When the nickel indium telluride Ni2InTe3 (space group #164) is calculated with r2SCAN+rVV10, the ρλ along the worst axis is 35.5 ×10⁻¹⁶ Ω m².
We ran r2SCAN+rVV10 on GaSbTe2 (space group #166) and found that its ρλ along the worst axis is 686 ×10⁻¹⁶ Ω m².